We ran WC on orthorhombic Hf2NbCN2 (space group #44) (remark: doubtful: it includes the strain energy of another functional's geometry) and found that its formation energy is -1.43 eV per atom.
We ran HSE06 on cubic intermetallic CaLiYIn (space group #216) and found that its bulk modulus is 40 GPa.
When VGaRu2 (space group P4/mmm) is calculated with LDA, the volume is 12.9 Å³ per atom.
When Al4As3Sb (space group P3m1) (on the lattice of Ga4As3Sb) is calculated with PET-OMat-S (machine-learned potential) (remark: without LO-TO splitting), the highest zone-center phonon frequency is 355 cm⁻¹.
When 1T-palladium diselenide (P = 1 GPa) is calculated with r2SCAN+D3(BJ), the lattice constant a is 3.739 Å, the lattice constant c is 4.809 Å, the density is 7.540 g/cm³, the mean distance to the nearest neighbour is 2.517 Å, the shortest distance from Pd to its first shell of neighbours is 2.517 Å and the longest distance from Pd to its first shell of neighbours is 2.517 Å. In experiments on PdSe2 (distorted pyrite-type orthorhombic, Pbca) at ambient pressure, the density is 6.77 g/cm³.
We ran LDA on C40 VSi2 (space group P6222) (-2.4% uniaxial strain along [11-20]) and found that its density of states within about 0.2 eV of the Fermi level is 0.591 states/eV per atom, its energy relative to the unstrained cell is 9.164 meV/atom and its uniaxial stress, positive in tension is -10.02 GPa.
When cubic zirconium vanadium oxide (Zr3VO) (space group #221) is calculated with BLYP (remark: doubtful: it includes the strain energy of another functional's geometry), the formation energy is -0.97 eV per atom.
When trigonal Al6NP2As3 (space group #156) is calculated with r2SCAN (remark: without LO-TO splitting), the highest zone-center phonon frequency is 709 cm⁻¹.
When trigonal indium gallium aluminum phosphide (InGaAl4P6) (space group #156) (under biaxial strain of -2% in the (0001) plane) is calculated with PBEsol, the volume is 20.6 Å³ per atom.
We ran r2SCAN on monoclinic KRbLaYTe3S (space group #6) and found that its volume is 36.3 Å³ per atom.
We ran DD-PBE0 on rhombohedral titanium ruthenium phosphide (Ti2Ru3P2) (space group #160) and found that its calculated smallest direct gap is 1.083 eV.
When tetragonal intermetallic Mg4LaAl3 (space group #123) is calculated with r2SCAN, the volume is 24.1 Å³ per atom.